{"compound": "AuCuSi", "space_group": "F-43m, cubic", "method": "GGA-PBEsol", "DOS near E_F (about ±0.2 eV) [states/eV per atom]": 0.358, "⟨v_F⟩ [10⁵ m/s]": 11.20, "shear modulus (VRH average) [GPa]": 31.43, "Young's modulus E in the Hill approximation [GPa]": 87.65, "stiffness matrix element C11 [GPa]": 170.0, "stiffness matrix element C12 [GPa]": 122.7}
{"compound": "Hf2Ti2CN3", "space_group": "Cmmm, orthorhombic", "method": "r²SCAN+SOC", "DOS near E_F (about ±0.2 eV) [states/eV per atom]": 0.336}
{"compound": "LaPtAlSi2", "space_group": "I4mm", "method": "BLYP", "DOS near E_F (about ±0.2 eV) [states/eV per atom]": 0.401}
{"compound": "BaZn3", "space_group": "P4/mmm", "method": "LDA+SOC", "DOS near E_F (about ±0.2 eV) [states/eV per atom]": 0.593}